Simulation summary

At the HISS level, C10H8N2S2 (space group P21/c) (at 4 GPa) shows a calculated VBM–CBM gap of 3.52 eV.